Computed values

Calculations on extra H atom at an interstitial site near the amorphous La2O3/amorphous SiO2 interface (z = 4.0 Å into a-La2O3 (z = 0 at interface 1), nearest bonded atoms 1 O at q = +2 and 2 La at q = -1) with HISS (remark: one site in one model; a metastable level in HSE06; the H stays a proton, with its electrons on the stack's own atoms; a charge may be bound only by the small cell; its depth differs with its charge; the same calculation in HSE06 missed its lab check) yield a transition level above valence band of amorphous La2O3 (0/-1) of 2.85 eV.